First-principles data

Calculations on the recoil ejection of SiF from the surface of OH/H-terminated Si(100)-(2×1) (one of each per dimer, all OH on the same side of the row) after replacement of 3.4 OH per nm² by F (kick along the outward normal to the group SiF as a whole, which has 3 Si-Si bonds to the surface and whose Si lies 1.51 Å below the highest atom, 1.18 nm² cell at 0 K) with r2SCAN yield a mean length of its Si-Si bonds to the surface (before the kick) of 2.37 Å, a Si-F bond length within the group (before the kick) of 1.62 Å and a total Bader charge of the group (before the kick) of -0.08 e.